reaction Co(iPr-dad)2* → Co(iPr-dad)* + iPr-dad* on Si-terminated CoSi2(111) precovered with 5.4 Cl per nm², 1.49 nm² cell, iPr-dad: 1,4-diisopropyl-1,4-diazabutadiene | rev-vdW-DF2 (remark: this method missed its lab check on clean surfaces' barriers; DFT didn't follow the whole path; it binds differently on the clean surface) | transition-state energy relative to that on the clean surface, both referenced to the gas phase 0.77 eV
Ga-Zn-O in the amorphous phase (Ga:Zn at. ratio 2:1), O atom (bonded to 3 Ga at 1.87 to 2.01 Å), non-defective cell, melt-quench realization 6 | r2SCAN with semicore states (remark: such values missed their lab check; a learned potential made the glass) | NQCC C_Q for ¹⁷O 5.18 MHz